Computed values

According to r2SCAN meta-GGA, the calcium tantalum platinum germanide Ca2TaPt3Ge4 in P-4m2, tetragonal has an avg. Bader vol. (Ca) of 13.5 Å3, an avg. Bader vol. (Ta) of 16.7 Å3, an avg. Bader vol. (Pt) of 25.1 Å3 and an avg. Bader vol. (Ge) of 17.9 Å3.
According to r2SCAN meta-GGA, Ca2Mn2C2N in C2/m, monoclinic has an avg. Bader vol. (Ca) of 13.1 Å3, an avg. Bader vol. (Mn) of 10.9 Å3, an avg. Bader vol. (C) of 16.8 Å3 and an avg. Bader vol. (N) of 13.3 Å3.
At the r2SCAN meta-GGA level, CaSiO3 in P21/c, monoclinic shows an avg. Bader vol. (Ca) of 12.0 Å3, an avg. Bader vol. (Si) of 2.8 Å3 and an avg. Bader vol. (O) of 15.5 Å3.
At the r2SCAN meta-GGA level, intermetallic TaRuAu in I4mm, tetragonal shows an avg. Bader vol. (Ta) of 12.8 Å3, an avg. Bader vol. (Ru) of 16.9 Å3 and an avg. Bader vol. (Au) of 19.2 Å3.